Crystal	Case	Method	Remark	C_Q (e²qQ/h) of ⁷¹Ga [MHz]	EFG tensor asymmetry
amorphous InGaZnO4	Ga atom (neighbours O at 1.79, 1.84, 1.87 and 1.92 Å; nearest metal Ga at 3.16 Å; 2.33 Å from the defect) at interstitial H (charge +1; as a hydroxyl; nearest metals Ga at 2.3 Å, In at 2.7 Å, In at 2.8 Å, Ga at 2.8 Å and In at 3.0 Å)	HSE06 on r²SCAN geometries	such values missed their lab check; a learned potential made the glass; the sign means little, as η is near 1	-18.1	0.98